Computed values

Crystal & System & Functional & Remark & Quadrupole coupling C_Q of ¹⁷O [MHz] \\
\hline
a-InGaZnO4 at a low density of 5.53 g/cm³ & O atom (bonded to 4 Zn; to 5 Zn without the defect; 3.62 Å from the defect) at an O vacancy (charge +2; the missing O was bonded to 1 In, 2 Ga and 1 Zn; nearest metals In at 2.4 Å, Ga at 2.5 Å, Zn at 2.5 Å, Ga at 2.7 Å and Ga at 3.3 Å) & HSE06 on r2SCAN geometries & such values missed their lab check; a learned potential made the glass & 1.74 \\